Computed values

r2SCAN run on orthorhombic Mo4Fe2Si5 [Ibam] finished: volume = 13.2 Å3/atom
r2SCAN+rVV10 run on orthorhombic bismuth selenoiodide [Pnma] finished: modulus of rigidity (G) = 9.8 GPa, E = 25.3 GPa, Poisson's coefficient ν = 0.30, density = 6.95 g/cm^3, B = 19.9 GPa, elastic anisotropy index Aᵁ = 1.3 [experimental value: density = 7.16 g/cm³ (298 K, X-ray)]
r2SCAN run on orthorhombic Ta3Mo2Ir [Cmmm] finished: worst-axis ρ0λ = 19.1 ×10⁻¹⁶ Ω m²
r2SCAN run on orthorhombic SrLaGa [Pnma] finished: imaginary part of the interband dielectric function at 0.5 eV = 23, imaginary part of the interband dielectric function at 0.75 eV = 27, imaginary part of the interband dielectric function at 1 eV = 26, imaginary part of the interband dielectric function at 1.25 eV = 27, imaginary part of the interband dielectric function at 1.5 eV = 29, imaginary part of the interband dielectric function at 2 eV = 22